Simulation summary

r2SCAN+rVV10 predicts that the band of the Mo-O stretch of O bonded to Mo and Si (mixed with the Si-O stretch of O bonded to Mo and Si; one mode per cell) at the reacting site before the step O-MoCl4* + H2O + H2O → O-MoCl3(OH)* + HCl + H2O (earlier: MoCl5 binds at O-H and loses Cl as HCl) on (101) surface of α-cristobalite SiO2 with 4.9 Q³ silanols/nm² (slab model with a cell area of 1.6 nm²) has a bond length averaged over the stretching bonds of 1.791 Å, a Cartesian force constant of the bonded pair projected onto the bond axis of 28.7 eV/Å² and a proportion of the band due to the named motion of 54 %. PBE0-D3(BJ)/SMD//B3LYP-D4 with no outer waters predicts that the aqueous conversion of [Hg(C6H5N3)(OH)(H2O)2]⁺ (distorted seesaw, singlet, ligand bound by 1 ring N, protonated at ring N) to [Hg(C6H5N3)(OH)(H2O)]⁺ (T-shaped, singlet, ligand bound by 1 ring N, protonated at ring N) (balanced by liquid water; ligand, in any protonation state: benzotriazole) (remark: not checked against measurements) has a standard Gibbs energy change (ΔG°, 25 °C) of -6.2 kJ/mol. CCSD(T)//ωB97X-D3(BJ) gives the gas-phase dissociative ionization e⁻ + Te(NMe2) → Te⁺ + NMe2 + 2 e⁻ (remark: not checked against measurements) a minimum energy thermochemically required for the reaction at 0 K of 10.71 eV. r2SCAN predicts that an O atom (bonded to 2 Ga and 1 Zn; 2.73 Å from the defect) at an O vacancy holding one H (charge -1; as H on metal; the missing O was bonded to 1 In, 1 Ga and 1 Zn; nearest metals In at 1.5 Å, Ga at 1.6 Å, Ga at 2.6 Å, Ga at 3.5 Å and Ga at 3.6 Å) in InGaZnO4 in the amorphous state (remark: not checked against measurements; a learned potential made the glass; the structure isn't a minimum in HSE06; metals trap two of the electrons, and in HSE06 such forms are almost never as stable as charge +1; without the cell's charged background, about 0.2 eV higher per unit of positive charge; with the core hole its sign may differ) has an initial-state chemical shift of the O 1s binding energy from its mean in the defect-free film of -0.38 eV and an O 1s BE shift (initial state only, same atom, defective minus pristine) of -0.66 eV. HSE06 gives Ca on Mo's site in 2H-MoS2 (P63/mmc) (remark: a further charge may be stable; the carriers may be the host's own) a q_min (lowest stable charge state) of -2 e. PBE0-D3(BJ)//ωB97X-D3(BJ) predicts that the addition reaction WOCl4 + CH3OH → W(CH3O)(OH)Cl4 in the gas phase (remark: not checked against measurements) has an enthalpy change from reactants to products at 298 K of -37.6 kJ/mol. r2SCAN predicts that N on O's site in amorphous In-Zn oxide (In:Zn = 5:1) (charge +1, as N bonded to an O, with O bonded to Zn at 2.06 Å, In at 2.30 Å, In at 2.44 Å, In at 2.61 Å, and N bonded to Zn at 1.97 Å, In at 2.21 Å, In at 2.43 Å) (remark: a learned potential made the glass) has an O–N bond length of 1.613 Å, a highest local vibrational mode frequency of the defect (harmonic, frozen host) of 640 cm-1, a QTAIM charge of that O atom of -0.92 e and a QTAIM charge of that N atom of -0.93 e. ωB97M-V/SMD//B3LYP-D4 predicts that the Si–N bond-breaking reaction between OH⁻ and a cluster mimicking silicon nitride (Si(NHSiH3)F2-NHSiH3) under aqueous conditions (3 additional explicit water molecules, 1 M etchant, associative mechanism) (remark: this method missed its lab check) has an electronic energy of the entrance-channel complex relative to the separated-reactant asymptote of -43.9 kJ/mol, an electronic energy of the first saddle point (Si–O bond making with H transfer) relative to the separated-reactant asymptote of -24.3 kJ/mol, a ΔE_elec of the first intermediate (adduct) vs. separated reactants of -134.7 kJ/mol, an Eel(TS2, H transfer) − Eel(separated reactants) of -67.7 kJ/mol, an electronic energy of the adduct intermediate IM2 with respect to the separated reactants of -75.7 kJ/mol and an electronic energy change from the separated reactants to the third transition state, in which the Si–N bond is cleaved and H is transferred of -68.5 kJ/mol. rev-vdW-DF2//r2SCAN+rVV10 gives the reaction HfCp(NMe2)3 → C11H22HfN3* + H* (by C-H scission; HfCp(NMe2)3 = (cyclopentadienyl)tris(dimethylamido)hafnium) at a full inhibitor layer of acetic acid (bound by AcOH → C2H3O2* + ½ H2; 7.6 per nm²), less one molecule per cell, on bare Ru(0001) surface (1.57 nm² periodic slab model) (remark: not checked against measurements) a TS energy relative to separated reactants of 1.03 eV, an Ea from the adsorbed state of 1.57 eV and an increase in TS energy caused by the inhibitor, relative to the uninhibited surface, each at its best site of 3.37 eV. ωB97M-V/SMD//B3LYP-D4 predicts that the fourth transition state in the aqueous cleavage of the Ge-O bond of GeF3-OGe(OH)3 (a cluster model of GeO2) by HF with H3O⁺ (3 further explicit waters, etchant at 1 mol/L, its parts already together, associative path; at this point: Ge-O breaks and H transfer) has a Wiberg bond index (WBI) for the Ge-O bond to the departing group of 0.15, an IAO net charge q(Ge) of the central atom of 1.88 e and a q_IAO(leaving O) of -0.78 e. r2SCAN+rVV10 gives monoclinic (P21/c) ZrO2 with Ni on 9.38% of the cation sites and compensating vacancies on 4.69% of the O sites (stress-free, one quasi-random Zr29Ni3O61 cell) (remark: not checked against measurements) a ΔE relative to the polar Pca2_1 phase of -16.7 meV per formula unit. rev-vdW-DF2//r2SCAN+rVV10 predicts that the reaction SiH2Cl2(g) → SiHCl2* + H* (dissociative adsorption) at the two atoms of one dimer (bare Si and bare Si) on clean Ge(001)-2×1 terminated by a monolayer of Si (2.56 nm² simulation cell) (remark: not checked against measurements) has an adsorption energy before reaction (negative if bound) of -0.35 eV and a reaction energy from separated reactants to product of -2.10 eV. optB88-vdW//rev-vdW-DF2 gives the elementary step SiClCH3* → CH3* + SiCl* on NiSi(111) with mixed Ni/Si termination (remark: the same calculation in rev-vdW-DF2 missed its lab check) an activation energy from the adsorbed reactant of 1.21 eV. r2SCAN on HSE06 geometries gives substitutional Pt on the Si site in β-Si3N4 (No. 176) (charge +1, spin 1/2, about Cs symmetry, nucleus: Si with 4 N at 1.72 to 1.75 Å, 2.98 Å from the atom with the most spin, mean of 2 alike) a Voronoi atomic spin population ρ of 0.003 electrons. r2SCAN+rVV10 gives the TiN/Al0.67Sc0.33N/TiN stack in short circuit ((0001)-oriented wurtzite film, Ti-terminated (111) electrodes) (8 cation planes thick, ordered alloy with zigzag chains of the rarer cation, at -1% biaxial strain, rock-salt TiN strained to fit the film, abrupt single-domain model, at the interface that the polarization points away from) (remark: not checked against measurements; the electrode is strained by up to 6.5%) a 2D density of Sc(film)···Ti(electrode) close contacts of 14.8 per nm², a minimum distance between Sc in the film and Ti in the electrode of 2.70 Å and an average Sc(film)–Ti(electrode) contact distance of 3.18 Å. PBE0-D3(BJ)/SMD//B3LYP-D4 gives the aqueous cleavage of the Si-O bond of Si(OSiH3)2F-OSiH3 (a cluster model of SiO2) by F⁻ (3 further explicit waters, etchant at 1 mol/L, associative path) (remark: this method missed its lab check) a Gibbs energy ΔG at 25 °C of the third intermediate (an adduct) referenced to infinitely separated reactants of 67.1 kJ/mol, a ΔG‡ of TS4 (Si–O bond scission) measured from the separated reactants at 25 °C of 70.1 kJ/mol and a Gibbs energy ΔG of the post-reactive complex relative to the reactants at infinite separation (25 °C) of 23.4 kJ/mol. PBEsol ΔSCF on r2SCAN+rVV10 geometries predicts that a surface Si atom (bonded to 2 Si, and to 2 O of the adsorbate; 0.7 Å above the adsorbate-free surface's top heavy atom) beside reacted H2O2 (split into 2 × OH (on Si)) on Si(111), with one H on each top Si atom (coverage 0.87 per nm²) (remark: other products may be lower) has a Si 2p3/2 BE (vs. E_vac of the adsorbate-free surface, one-point calibration to experiment) of 105.50 eV and a Si 2p3/2 relative binding energy (substrate line set to zero) of 1.37 eV. ωB97M-V//ωB97X-D3(BJ) predicts that gaseous La(NH2) (name: amidolanthanum) has a singlet–triplet splitting ΔEST (triplet minus singlet, no ZPE) of 0.38 eV. HSE06 predicts that BiAuLi2 (No. 216) (r2SCAN-relaxed structure) (remark: the lattice has imaginary phonons at 295 K in one or more functionals) has a ρ₀λ figure of merit in the constant-mean-free-path approximation of 44.2 ×10⁻¹⁶ Ω m². optB88-vdW//rev-vdW-DF2 gives adsorbed cyclo-C(CF3)CHC(CF3)OSiO on the (211) surface of iridium (remark: the same calculation in rev-vdW-DF2 missed its lab check) a formation energy referenced to gas-phase HF, CH4, H2O, SiH4 and H2 of 4.79 eV. ωB97M-V//r2SCAN+rVV10 predicts that the reaction Al* + 3 F* + 3 Hacac(g) → Al vacancy + Al(acac)3(g) + 3 HF(g) at a top Al atom (originally bonded to 3 F and 3 O) on fluorinated α-Al2O3(0001), with 10.2 F per nm² (in a rebuilt form of the surface, 1.37 nm² cell) (remark: r2SCAN+rVV10 missed its lab check on which materials etch; the starting site has a lower form; the surface has many rebuilt forms, and lower ones may exist) has an overall energy of reaction per atom etched of 3.24 eV. RPBE//rev-vdW-DF2 predicts that CCHCHCCHC* dissociation into CHCCHCHC* and C* on Rh(111) with 4.0 preadsorbed N atoms per nm² (periodic surface cell of 1.01 square nanometres) (remark: the layer rearranges into a higher form than its reference, and a lower one may exist) has an activation energy from the adsorbed reactant of 1.28 eV, an activation energy of the reverse reaction from the separately adsorbed products of 1.25 eV and a ΔETS relative to the clean surface (gas-phase reference for both) of 1.01 eV. G0W0@r2SCAN + r2SCAN+rVV10 relaxation energies predicts that substitutional vanadium on the B site in hexagonal BN (remark: less sure for a partly filled d or f shell; an unsure finite-size correction; the host's gap may be too narrow; not converged with the cell's size; not checked against measurements) has a charge-state transition level (+2/+1) referenced to the VBM of 0.73 eV. ωB97M-V//ωB97X-D3(BJ) gives gaseous MoO2(OMe)2 (name: dimethoxodioxomolybdenum) a Mo 4d weight in the excess-electron MO of the relaxed anion of 64 %, an O 2p weight in the excess-electron MO of the relaxed anion of 24 %, a contribution from outside the free atoms' occupied shells to the extra electron's orbital in the optimised anion of 5 % and an excess-electron orbital RMS radius (optimised anion) of 1.5 Å. DD-PBE0 on HSE06 geometries predicts that a hafnium–oxygen divacancy (V_Hf–V_O) in ferroelectric orthorhombic HfO2 (charge -1, spin 1/2, on the O site with 3 Hf at a mean 2.10 Å, about C1 symmetry, nucleus: O with 3 Hf at 2.03 to 2.14 Å, 2.72 Å from the atom with the most spin) (remark: this charge is never the stable one; the electron may be partly the host's own) has an isotropic hyperfine parameter a for ¹⁷O of -3.68 MHz, an axial component of the ¹⁷O hyperfine tensor, (A∥ − A_iso)/2 of -2.99 MHz, a ¹⁷O quadrupolar coupling constant CQ of 2.23 MHz and a Voronoi atomic spin population ρ of 0.015 electrons. transition-state theory on RPBE with r2SCAN+rVV10's prefactor predicts that a single Ru adatom on Mo(110) with Si in a quarter of its top layer (remark: not checked against measurements; the added element's arrangement is assumed) has a per-path rate constant for hopping in the lowest-barrier direction at 25 °C of 0.0054 s⁻¹, a per-path rate constant for hopping in the lowest-barrier direction at 100 °C of 5.0 s⁻¹, a per-path rate constant for hopping in the lowest-barrier direction at 250 °C of 12000 s⁻¹ and a per-path rate constant for hopping in the lowest-barrier direction at 400 °C of 900000 s⁻¹. HSE06 gives V_O with 2 added H near the a-SiO2/a-InGaZnO4 interface (distance from interface 1 into the amorphous InGaZnO4: 6.4 Å) (remark: one site in one model; a nearby site is lower; a lower state of another sort isn't counted; a lower structure may be missing; the passivant doesn't stay bonded at the defect; includes a wider rearrangement of the stack; an unsure charge correction; its depth differs with its charge; not checked against measurements) a total detachment energy of 2 H to free atoms, Fermi level at the valence band edge of amorphous InGaZnO4 of 11.29 eV, an energy required to remove 2 H as free atoms, with EF at the mid-gap of amorphous InGaZnO4 of 8.67 eV and an Eb relative to 2 free H atoms (positive if bound), EF at the CBM of a-InGaZnO4 of 6.05 eV. PBEsol predicts that a single W adatom on Ta(110) with Sn in a quarter of its top layer (remark: the same calculation in r2SCAN+rVV10 missed its lab check on metal adatoms; the added element's arrangement is assumed) has an energy of adsorption from the free atom (negative for stable adsorption) of -6.505 eV. r2SCAN+rVV10 gives the etch step SOCl2(g) → Cl (on 1 Mg) + SOCl (on 2 Mg and 1 O) (SOCl2 breaking its S-Cl bond) on clean MgO(100) surface (lateral cell size: 1.41 nm²) (remark: charges from the smooth valence density) a partial charge (Bader) on the reacting magnesium at the transition state of 1.68 e, a partial charge (Bader) on the reacting oxygen at the transition state of -1.33 e, a partial charge (Bader) on the reacting sulfur at the transition state of 1.68 e and a partial charge (Bader) on the reacting chlorine at the transition state of -0.60 e. PBE0-D3(BJ)//ωB97X-D3(BJ) gives the reaction RhF6(g) + e⁻ → RhF5⁻(g) + F(g) (remark: not checked against measurements) a minimum energy thermochemically required for the reaction at 0 K of -3.70 eV. r2SCAN+rVV10 gives AlMe2Cl adsorbed on bare tetragonal SrTiO3(001), SrO-ended (coverage 0.83 per nm², intact) (remark: not checked against measurements; the real surface's reconstruction is left out; counts from the monomer, though the vapour can be largely dimers) an Ead (negative values indicate attraction to the surface) of -3.67 eV. r2SCAN+rVV10 predicts that the Au interstitial in 2H-WS2 (No. 194) has a Bader charge on Au for defect charge state q = +1 of 0.26 e, a Bader charge on Au for defect charge state q = 0 of 0.25 e and a Bader charge on Au for defect charge state q = -1 of 0.11 e.